| Formula | Symmetry | System | Method | Remark | Result |
|---|---|---|---|---|---|
| Ni2Pt | C2/m, No. 12 | (001) surface, a half layer of Ni termination above Ni and Pt | r²SCAN | - | μ_loc (topmost Ni atoms) 1.00 μ_B; μ_loc (topmost Pt atoms) 0.32 μ_B |
| Cu2CoB2O6 | P21/c, No. 14 | (10-2) surface, O termination above O and Cu2CoBO2 | r²SCAN+U | - | μ_loc (topmost Cu atoms) 0.65 μ_B; μ_loc (topmost Co atoms) 2.56 μ_B |
| austenite (Fe) | - | (111) surface, Fe termination above Fe | r²SCAN | - | μ_loc (topmost Fe atoms) 3.04 μ_B |
| Ti2Co6B | Fm-3m, No. 225 | (110) surface, 2 Co termination above Ti2Co2B | r²SCAN | - | μ_loc (topmost Co atoms) 1.73 μ_B; μ_loc (topmost Ti atoms) 0.66 μ_B |
| γ′-Ni3Al | - | (111) surface, Ni3Al termination above Ni3Al | r²SCAN | - | μ_loc (topmost Ni atoms) 0.46 μ_B |
| YbAgO2 | R-3m | (01-12) surface, ending in O over YbAg | r²SCAN | - | μ_loc (topmost Yb atoms) 0.87 μ_B |
| NpAl2 | Fd-3m | (110) surface, ending in half a plane of Al over NpAl | r²SCAN | - | μ_loc (topmost Np atoms) 3.91 μ_B |
| Co5Al6 | Immm, No. 71 | (011) surface, Al termination above Co and Al | r²SCAN | - | μ_loc (topmost Co atoms) 1.30 μ_B |
| fcc Co | - | (111) surface, Co termination above Co | r²SCAN | - | μ_loc (topmost Co atoms) 2.00 μ_B |
| Sr2YbSbO6 | P21/c, No. 14 | (10-1) surface, O termination above O and O | r²SCAN | - | μ_loc (topmost Yb atoms) 0.86 μ_B |
| Ni7Pt | Fm-3m, No. 225 | (110) surface, a half layer of Ni termination above Ni3Pt | r²SCAN | - | μ_loc (topmost Ni atoms) 0.92 μ_B |
| MoSi2-type FeAl2 | - | (001) surface, Al termination above Fe | r²SCAN | - | μ_loc (topmost Fe atoms) 1.32 μ_B |
| ScFe6Ge6 | P6/mmm, No. 191 | (10-11) surface, a half layer of Sc termination above Ge | r²SCAN | - | μ_loc (topmost Fe atoms) 2.69 μ_B |
| SrV4O9 | P4/n, No. 85 | (111) surface, O (out of VO2) termination above O (out of VO2), VO (out of VO2), O, VO (out of VO2) and O | r²SCAN+U | - | μ_loc (topmost V atoms) 0.66 μ_B |
| FeIr3 | Pm-3m | (110) surface, ending in half a plane of Ir over FeIr | r²SCAN | - | μ_loc (topmost Fe atoms) 3.35 μ_B |
| MnCrO4 | Cmcm | (112) surface, ending in O over O, O and CrO | r²SCAN+U | - | μ_loc (topmost Cr atoms) 0.20 μ_B; μ_loc (topmost Mn atoms) 4.00 μ_B |
| patronite VS4 | - | (10-1) surface, S (out of 3 S) termination above 2 S (out of 3 S) and S | r²SCAN+rVV10 | - | μ_loc (topmost V atoms) 0.96 μ_B |
| GdFe4B | P6/mmm | (10-11) surface, ending in half a plane of Gd over Fe | r²SCAN | - | μ_loc (topmost Gd atoms) 7.32 μ_B; μ_loc (topmost Fe atoms) 3.00 μ_B |
| Ti3Cu4 | I4/mmm, No. 139 | (110) surface, Ti3Cu4 termination above Ti3Cu4 | r²SCAN | - | μ_loc (topmost Ti atoms) 0.25 μ_B |
| Sr2CrTaO6 | Fm-3m, No. 225 | (110) surface, a half layer of O termination above Sr2CrTaO2 | r²SCAN+U | - | μ_loc (topmost Cr atoms) 2.19 μ_B |
| LiMn2O4 | C2/m, No. 12 | (001) surface, a half layer of Mn termination above Li | r²SCAN+U | - | μ_loc (topmost Mn atoms) 3.90 μ_B |
| FeVO4·H2O | P-1, No. 2 | (1-10) surface, H (out of H2O) termination above OH (out of H2O) and O | r²SCAN+U | - | μ_loc (topmost Fe atoms) 3.87 μ_B |
| Ba2VS4 | P21/m, No. 11 | (001) surface, Ba termination above S | r²SCAN+rVV10 | - | μ_loc (topmost V atoms) 0.67 μ_B |
| TbMnSi | P4/nmm, No. 129 | (103) surface, Si termination above Tb, Mn and Si | r²SCAN | 4f moments left out | μ_loc (topmost Mn atoms) 3.63 μ_B |